Simulation summary

Formula, Symmetry, System, Method, Remark, Result
Pd, No. 225, "Cᵢ, under 1 bar each of CH4 and H2, if no compound forms", PBEsol on rescaled r²SCAN geometries, "the same calculation in r2SCAN missed its lab check on heats of solution; run without spin, though r2SCAN would give the crystal moments", log10 of the solubility in C atoms per host atom (100 °C) -11.7; log10 of the solubility in C atoms per host atom (400 °C) -4.1
Pt, No. 225, "Cᵢ, under 1 bar each of CH4 and H2, if no compound forms", r2SCAN, "this method missed its lab check on heats of solution; run without spin, though r2SCAN would give the crystal moments", log10 of the solubility in C atoms per host atom (100 °C) -29.3; log10 of the solubility in C atoms per host atom (400 °C) -13.9; log10 of the solubility in C atoms per host atom (800 °C) -6.5